## LaF3(0001) facet, ligand transfer F* + BF2Cl → Cl* + BF3, which hands Cl to a top La atom (originally bonded to 9 F), 1.33 nm² cell
r²SCAN+rVV10 results
r(Cl–La) for the newly formed bond, product: 3.11 Å